Simulation summary

Calculations on neutral interstitial hydrogen in α-manganese(III) oxide (Ia-3, no. 206) (O-rich environment, 40 atoms per supercell) with r2SCAN+rVV10 yield an energy of formation of 1.88 eV.
With DFT-r2SCAN, we obtain for Zn substituting for Ge (next to 4 Ge, 1 Nb, 5 Si and 4 Ti) in Ti3NbGe5Si3 (P2) (1 in 15) a substitutional energy of 0.44 eV.
Calculations on the RbKNaSb(10-10) surface (P-3m1, no. 164) (thickness t = 14.6 Å) with DFT-HSE06 yield an EA of 2.31 eV.
With DFT-r2SCAN, we obtain for substitutional iron on the indium site (site 4 of 4) in In6NP5 (Pmm2, no. 25) (site fraction 1/12) (remark: doubtful: the moment doesn't fit the electron count, so bands are partly filled on this k-mesh) a net spin magnetization integrated over the cell of 4.886 Bohr magnetons and a largest local spin magnetic moment μ_spin of 3.538 Bohr magnetons.